AgAlSe2 (space group No. 115), holes
functional: r2SCAN with spin–orbit coupling
Seebeck coefficient α for a doping density of 1e+18/cm³ at 300 K: 567 uV/K
Seebeck coefficient α for a doping density of 1e+19/cm³ at 300 K: 377 uV/K
Seebeck coefficient α for a doping density of 1e+20/cm³ at 300 K: 221 uV/K
Seebeck coefficient α for a doping density of 1e+21/cm³ at 300 K: 109 uV/K

Cd4TeS3 (space group No. 160), holes
functional: r2SCAN with spin–orbit coupling
remark: The undoped crystal's own electrons and holes change the coefficient by 10 μV/K or more up to 10¹⁹ per cm³ at 300 K, up to 10¹⁹ at 600 K and up to 10²⁰ at 900 K, and the second set's often at heavier doping and lower temperature too. Those values, of which some even have their sign reversed, hang on the gap, and on giving electrons and holes the same relaxation time. r2SCAN usually makes a gap too narrow. HSE06 gives these bands a gap of 0.37 eV
Seebeck coefficient α for a doping density of 1e+18/cm³ at 300 K: 19 uV/K
Seebeck coefficient α for a doping density of 1e+19/cm³ at 300 K: 161 uV/K
Seebeck coefficient α for a doping density of 1e+20/cm³ at 300 K: 47 uV/K